compound & space group & method & remark & formation energy [eV/atom] \\
\hline
Ga5Sb2AsSe3 & Pmm2 & LDA & doubtful: it includes the strain energy of another functional's geometry & -0.31 \\
LiGeNO & Pmmn & MACE-MPA-0 (machine-learned potential) & - & -1.07 \\
TaMo3S5Te3 & Pm & LDA & doubtful: it includes the strain energy of another functional's geometry & -0.84 \\
Ca2Ni4AgBi3 & P-4m2 & PET-OMat-S (machine-learned potential) & - & -0.19 \\
FeV2S4 & C2/m & HSE06 & doubtful: the cell isn't fully relaxed & -1.19 \\
KHCl2 & I4/mcm & r2SCAN+rVV10 & - & -1.48 \\
AuCu2GeTe4 & Aem2 & SevenNet-0 (machine-learned potential) & - & -0.14 \\
CrTa4ZrB6 & P2/m & OFR2 & - & -0.49 \\
K2PdF3Cl & Amm2 & PBEsol & - & -1.98 \\
Al2CS & P-4m2 & AM05 & doubtful: it includes the strain energy of another functional's geometry & -0.47 \\
Sn3CuAg2 & R-3c & HSE06 & - & 0.08 \\
Ca2PdPtAu2Al4 & Amm2 & r2SCAN+SOC & doubtful: it includes the strain energy of another functional's geometry & -0.83 \\
Ta7Fe6 & R-3m & PET-OMat-S (machine-learned potential) & - & -0.17 \\
YRuIr & Imma & PET-OMat-S (machine-learned potential) & - & -0.57 \\
Au2InBi & P4/mmm & HSE06 & - & -0.03 \\
FePtAl & P63/mmc & r2SCAN & - & -0.61 \\